| formula | space group | system | method | remark | result | lab value |
|---|---|---|---|---|---|---|
| LaNiO3 | R-3c | - | r²SCAN | - | lattice parameter along the a axis 5.461 Å; length of lattice vector c 13.08 Å; mass density 7.241 g/cm^3; nearest-neighbor distance averaged over all atoms 2.039 Å; average distance d_avg from Ni to the 6 nearest atoms 1.939 Å | a = 5.452, c = 13.157 Å (rhombohedral perovskite), density 7.212 g/cm³ (perovskite, from unit-cell volume) |
| TbY2Si6 | R-3m | - | PET-OMat-S (machine-learned potential) | not the ground state | formation enthalpy -0.55 eV atom⁻¹ | - |
| hexagonal Zn₃Au | #194 | in the PdZn₃ lattice | HSE | - | calculated energy gap 0.00 eV | unstrained Zn3Au (primitive cubic, Pm-3n): band gap 0 eV (a metal, no gap) |
| tetragonal Ag₂CoPd₃ | #123 | - | GGA-PBEsol | - | V/N 14.6 Å^3/atom | - |
| tetragonal WGeSi | #123 | - | r²SCAN | - | V/N 14.2 Å^3/atom | - |
| orthorhombic PdNa₂S₂ | #71 | - | PET-OMat-S+D3(BJ) (machine-learned potential) | without LO-TO splitting | highest optical phonon frequency at Γ 332 cm^-1 | - |
| orthorhombic CuFe₃Pr₂B₄ | #21 | - | PET-OMat-S (machine-learned potential) | - | K0 120 GPa | - |
| tetragonal Sn₂GaCd | #123 | - | r²SCAN | - | V/N 23.8 Å^3/atom | - |